Simulation summary

DFT (PBEsol) gives tetragonal Na2LiTlTe3 (space group P4/mmm) (remark: doubtful: the cell and its end members may not have kept one structure) a mixing enthalpy with respect to Pm-3m Li3TlTe3 and Pm-3m Na3TlTe3 of 4.291 meV atom⁻¹.